DFT results

With DFT (r2SCAN), we obtain for ScHf2Fe9 (R-3m) an absolute value of the spin moment μS at the Sc site (SOC included) of 0.52 μ_B, an absolute value of the spin moment μS at the Hf site (SOC included) of 0.60 μ_B and a net spin magnetic moment including spin–orbit interaction of 18.19 μB per formula unit.
Calculations on monoclinic Cu2Mg3Cl8 (copper magnesium chloride) (C2/m) with r2SCAN + SOC yield a spin splitting ΔEVB of 0.00 meV, a coefficient α of the SOC-induced valence-band spin splitting of 0.00 eV Å, a SOC-induced conduction-band spin splitting of 0.00 meV and a spin-splitting coefficient αCB of 0.00 eV Å.
With r2SCAN+rVV10, we obtain for BaZnSe2 (Pmc21) a Zn–Se nearest-neighbor distance of 2.30 Å and a Ba–Se nearest-neighbor distance of 3.21 Å.
With DFT (r2SCAN), we obtain for orthorhombic SrZn5Ga7 intermetallic (Imm2) an interband ε2 at 3 eV of 12 and an interband ε2 at 5 eV of 2.2.
With r2SCAN+U, we obtain for monoclinic Ca2TiVO6 (calcium titanium vanadium oxide) (C2/m) an average spin moment ms per V site including the moments it induces of 1 μ_B.
Calculations on monoclinic Br2Cl3Cs6H (C2/m) with r2SCAN + SOC yield a spin splitting ΔEVB of 0.00 meV, a coefficient α of the SOC-induced valence-band spin splitting of 0.00 eV Å, a SOC-induced conduction-band spin splitting of 0.00 meV and a spin-splitting coefficient αCB of 0.00 eV Å.
Calculations on triclinic Au6GaGe (gold gallium germanide) (P-1) with DFT (r2SCAN) yield an unscreened Drude plasma frequency ħω_p of 6.20 eV, an unscreened plasma energy (minimum over polarisation directions) of 6.02 eV, a negative of the ratio of the real to the imaginary part of the permittivity at 633 nm of 0.54, a solar-weighted absorptance of an optically thick sample of 30 %, a VLT (10 nm film) of 19 % and a hyperbolic spectral bandwidth Δ(ħω) of 0.00 eV.
With DFT (r2SCAN), we obtain for tetragonal FeNiGe4 (iron nickel germanide) (I4/mcm) a magnetic moment per atom of 0.00 μ_B/atom.